Calculated properties

| formula | system | theory | remark | result |
|---|---|---|---|---|
| reaction N2H4* → 2 NH2* on Ru(0001) precovered with 1.3 chd per nm² | 1.59 nm² cell, chd: 1,3-cyclohexadiene | harmonic transition-state theory on r2SCAN+rVV10//rev-vdW-DF2 | the same calculation in rev-vdW-DF2 missed its lab check on clean surfaces' barriers; the search may have missed a lower arrangement of the layer | log10 of the rate constant of the forward reaction in s⁻¹ at 200 °C 8.3; log10 of the rate constant of the forward reaction in s⁻¹ at 300 °C 9.2; log10 of the rate constant of the forward reaction in s⁻¹ at 400 °C 9.8; common logarithm of the rate constant of the back reaction in s⁻¹ per site, at 300 °C and unit coverages -8.1 |
| reaction Ir(EtCp)(cod)* → Ir(EtCp)* + cod* on Ir(211) precovered with 7.7 NH per nm² | 1.82 nm² cell, cod: 1,5-cyclooctadiene | harmonic transition-state theory on r2SCAN+rVV10//rev-vdW-DF2 | the same calculation in rev-vdW-DF2 missed its lab check on clean surfaces' barriers; an adsorbed state may be short-lived; the path may rise further; only an estimate, as no saddle converged; may be too fast, as any rise to the separated fragments isn't counted | log10 of the rate constant of the forward reaction in s⁻¹ at 200 °C -12.9; log10 of the rate constant of the forward reaction in s⁻¹ at 300 °C -8.3; log10 of the rate constant of the forward reaction in s⁻¹ at 400 °C -5.1 |